Simulation summary

Within HSE06 (partly with r²SCAN force constants) + T-matrix and Boltzmann transport, Al-site Pd in wurtzite AlN (P6_3mc, no. 186) (charge -3, no free-carrier scattering, 1e20 defects/cm³, averaged over directions) (remark: the same calculation in r2SCAN missed its lab check on dopants that give free carriers; the defect's scattering is probably a little low; from a small supercell, whose images affect the defect strongly; rough, as an atom is too loosely held to be harmonic) is found to have a lattice thermal conductivity at 200 K of 120 W/(m K), a lattice thermal conductivity at 400 K of 84.4 W/(m K) and a lattice thermal conductivity at 600 K of 65.3 W/(m K).